- Hf2PtNiGe2 (space group No. 115), neutral missing Ni atom (v_Ni), 24-atom cell, μ_i = μ_i(pure element): DFT-r2SCAN E_form 1.95 eV
- NbVC (space group No. 156), (11-20) surface plane, 6.1-Å-thick slab: DFT (LDA) E_vac − E_F 3.28 eV